Within DFT-r2SCAN, a (110)-oriented surface of MoGa4 in Im-3m (terminated by 2 Ga over MoGa2) is found to have a work function of 3.42 eV.